{"formula": "Rb2TeF6", "sg": "I4/m", "xc": "r2SCAN", "density of states effective mass for electrons [m_e]": 7.0, "effective density of states in the conduction band at room temperature [cm^-3]": 4.7e+20, "energy offset of the second conduction band from the first [eV]": 0.21, "effective hole mass [m_e]": 9.8, "valence-band density-of-states effective mass [m_e]": 20, "effective DOS Nv (T = 300 K) [cm^-3]": 2.2e+21}
{"formula": "Ba8 Br4 P3 Rh1", "sg": "R-3m", "xc": "r2SCAN+rVV10", "density of states effective mass for electrons [m_e]": 1.7, "effective density of states in the conduction band at room temperature [cm^-3]": 5.4e+19, "energy offset of the second conduction band from the first [eV]": 0.00, "effective hole mass [m_e]": 3.8, "valence-band density-of-states effective mass [m_e]": 5.2, "effective DOS Nv (T = 300 K) [cm^-3]": 3e+20}
{"formula": "RbK3Zn2H8", "sg": "P-3m1", "xc": "r2SCAN", "density of states effective mass for electrons [m_e]": 0.97, "effective density of states in the conduction band at room temperature [cm^-3]": 2.4e+19, "energy offset of the second conduction band from the first [eV]": 1.24, "effective hole mass [m_e]": 3.5, "valence-band density-of-states effective mass [m_e]": 5.6, "effective DOS Nv (T = 300 K) [cm^-3]": 3.4e+20}
{"formula": "Mg5 Mn1 O6", "sg": "C2/m", "xc": "r2SCAN+U", "density of states effective mass for electrons [m_e]": 0.36, "effective density of states in the conduction band at room temperature [cm^-3]": 5.5e+18, "energy of the next same-spin conduction band above the lowest conduction band [eV]": 1.22, "effective hole mass [m_e]": 18, "valence-band density-of-states effective mass [m_e]": 22, "effective DOS Nv (T = 300 K) [cm^-3]": 2.5e+21}
{"formula": "C20H17F5N2O2", "sg": "P1", "xc": "r2SCAN+rVV10", "density of states effective mass for electrons [m_e]": 1.5, "effective density of states in the conduction band at room temperature [cm^-3]": 4.6e+19, "energy offset of the second conduction band from the first [eV]": 0.16, "effective hole mass [m_e]": 8.5, "valence-band density-of-states effective mass [m_e]": 12, "effective DOS Nv (T = 300 K) [cm^-3]": 1e+21}
{"formula": "B2 Ge1 Ni5 O10", "sg": "Pmc21", "xc": "r2SCAN+U", "density of states effective mass for electrons [m_e]": 0.42, "effective density of states in the conduction band at room temperature [cm^-3]": 6.8e+18, "energy of the next same-spin conduction band above the lowest conduction band [eV]": 0.68, "absolute energy difference between the majority- and minority-spin conduction band edges [eV]": 0.04, "effective hole mass [m_e]": 3.2, "valence-band density-of-states effective mass [m_e]": 5.5}
{"formula": "Rb2K2HgAs2", "sg": "R-3m", "xc": "r2SCAN+rVV10", "density of states effective mass for electrons [m_e]": 0.28, "effective density of states in the conduction band at room temperature [cm^-3]": 3.8e+18, "energy offset of the second conduction band from the first [eV]": 1.73, "effective hole mass [m_e]": 2.5, "valence-band density-of-states effective mass [m_e]": 5.7, "effective DOS Nv (T = 300 K) [cm^-3]": 3.4e+20}
{"formula": "CaPH", "sg": "P21/m", "xc": "r2SCAN", "density of states effective mass for electrons [m_e]": 0.78, "effective density of states in the conduction band at room temperature [cm^-3]": 1.7e+19, "energy offset of the second conduction band from the first [eV]": 0.00, "effective hole mass [m_e]": 0.47, "valence-band density-of-states effective mass [m_e]": 0.71, "effective DOS Nv (T = 300 K) [cm^-3]": 1.5e+19}
{"formula": "Fr1 O8 Se2 Y1", "sg": "P-3", "xc": "r2SCAN", "density of states effective mass for electrons [m_e]": 0.59, "effective density of states in the conduction band at room temperature [cm^-3]": 1.2e+19, "energy offset of the second conduction band from the first [eV]": 1.10, "effective hole mass [m_e]": 11, "valence-band density-of-states effective mass [m_e]": 17, "effective DOS Nv (T = 300 K) [cm^-3]": 1.8e+21}
{"formula": "N4 Na2 O12 Pd1", "sg": "P21/c", "xc": "r2SCAN", "density of states effective mass for electrons [m_e]": 23, "effective density of states in the conduction band at room temperature [cm^-3]": 2.7e+21, "energy offset of the second conduction band from the first [eV]": 0.00, "valence-band density-of-states effective mass [m_e]": 33, "effective DOS Nv (T = 300 K) [cm^-3]": 4.7e+21, "VB1–VB2 splitting [eV]": 0.00}
{"formula": "H1 Li1 S1", "sg": "Ama2", "xc": "r2SCAN", "density of states effective mass for electrons [m_e]": 0.56, "effective density of states in the conduction band at room temperature [cm^-3]": 1e+19, "energy offset of the second conduction band from the first [eV]": 0.21, "effective hole mass [m_e]": 1.1, "valence-band density-of-states effective mass [m_e]": 1.3, "effective DOS Nv (T = 300 K) [cm^-3]": 3.7e+19}
{"formula": "C6H12MnN8O4", "sg": "P-1", "xc": "r2SCAN+rVV10", "density of states effective mass for electrons [m_e]": 3.6, "effective density of states in the conduction band at room temperature [cm^-3]": 1.7e+20, "energy of the next same-spin conduction band above the lowest conduction band [eV]": 0.09, "effective hole mass [m_e]": 9.2, "valence-band density-of-states effective mass [m_e]": 5.6, "effective DOS Nv (T = 300 K) [cm^-3]": 3.3e+20}